Within PBE, rhombohedral cesium trichlorogermanate (R3m) (-0.75% biaxial strain in the (0001) plane) is found to have a strain normal to the (0001) plane of 0.793 %.